First-principles data

LaPdMnGe2 in I-4m2 ((110) in-plane biaxial strain of +2%, no out-of-plane cell relaxation) was studied in DFT-HSE06, where its D(E) averaged from about 0.2 eV below to about 0.2 eV above E_F equals 0.252 states/eV per atom, its spin polarisation in the vicinity of the Fermi level equals 8.80 %, its largest local magnetic moment (spin contribution) equals 4.361 μ_B, its strain energy E_s equals 10.38 meV atom⁻¹ and its direction-averaged in-plane stress σ_ip (positive for tension) equals 4.007 GPa.